We ran transition-state theory on optB88-vdW//r2SCAN+rVV10 on the reaction [C4H4N]* + MoO2Cl2 → Cl* + [C4H4N]MoO2Cl* at a full inhibitor layer of pyrrole (bound by pyrrole → C4H4N* + ½ H2; 3.9 per nm²), less one molecule per cell, on bare TiN(100) slab (1.78 nm² supercell, gas pressure 10 Pa) (remark: not checked against measurements; from a constrained structure, not a true saddle; the top lies beyond the product, and no barrier on the way was located; with estimated vibrations) and found that its log10 of the forward rate per site in s⁻¹, ignoring the reverse reaction (400 °C) is 4.2.

We ran transition-state theory on optB88-vdW//r2SCAN+rVV10 on the reaction MoO2Cl2 → MoO2Cl* + Cl* at a full inhibitor layer of (dimethylamino)trimethylsilane (bound by SiMe3(NMe2) → SiC3H9* + C2H6N*; 1.3 per nm²), less one molecule per cell, on bare TiSi2 (C54) (001) (1.57 nm² supercell, gas pressure 10 Pa) (remark: not checked against measurements; its electronic state is in doubt; the slab has a lower form; with estimated vibrations) and found that its log10 of the forward rate per site in s⁻¹, ignoring the reverse reaction (400 °C) is 4.2.

We ran transition-state theory on optB88-vdW//r2SCAN+rVV10 on the reaction Mo(CO)6 → Mo(CO)5* + CO* on Mo(110) surface covered by half a monolayer of oxygen on triply coordinated sites in a (2×1) pattern (1.12 nm² supercell, gas pressure 10 Pa) (remark: r2SCAN+rVV10 missed its lab check on sticking probabilities; no saddle was found) and found that its log10 of the forward rate per site in s⁻¹, ignoring the reverse reaction (250 °C) is 4.0.

When the reaction O-H* + IiPr → O* and (IiPr·H)* (IiPr = 1,3-diisopropylimidazol-2-ylidene) on amorphous Al2O3 with 7.2 OH per nm² (2.22 nm² cell, gas at 10 Pa) is calculated with transition-state theory on r2SCAN+rVV10 (remark: this method missed its lab check on sticking probabilities; no saddle was found; one patch of a glass that a learned potential made; the path is probably at a poor site; the slab has a lower form), the log10 of the forward rate per site in s⁻¹, ignoring the reverse reaction (250 °C) is 4.3.